Calculated properties

Formula	Symmetry	System	Functional	Remark	Result
Pt2B	P63/mmc	+1.5% biaxial strain in the (0001) plane	r²SCAN	-	density of states within about 0.2 eV of the Fermi energy 0.527 states/eV per atom; E_strain 5.588 meV per atom; average of the two in-plane principal stresses (tension taken as positive) 4.651 GPa
cubic SrCaPtZn	F-43m, No. 216	-	SG4	-	density of states within about 0.2 eV of the Fermi energy 0.649 states/eV per atom; average band velocity magnitude at EF 6.420 10⁵ m/s
trigonal TaPd2P2	P-3m1, No. 164	-	PBEsol	-	density of states within about 0.2 eV of the Fermi energy 0.469 states/eV per atom; Hill-averaged shear modulus GH 51.75 GPa; Hill-averaged Young's modulus 142.1 GPa; elastic stiffness coefficient c11 257.1 GPa; elastic stiffness coefficient c12 142.9 GPa; elastic stiffness coefficient c13 161.3 GPa
rhombohedral In4BP4Sb	R3m, No. 160	at a pressure of 3 GPa	HSE12	doubtful	density of states within about 0.2 eV of the Fermi energy 0.057 states/eV per atom